Simulation summary

## Li2YO6I (R-3), at 16 GPa
HSE06 results
theoretical direct band gap: 5.672 eV

## CdHfF6 (Fm-3m), at 16 GPa
HISS results
theoretical direct band gap: 9.828 eV

## Cu2HgSnTe4 (I-42m)
HSE06 results
theoretical direct band gap: 0.414 eV

## ordered Zr0.5Ti0.5SiO4 (Immm), fixed ZrTiGe2O8 cell
DD-RSH-CAM+SOC results
theoretical direct band gap: 4.033 eV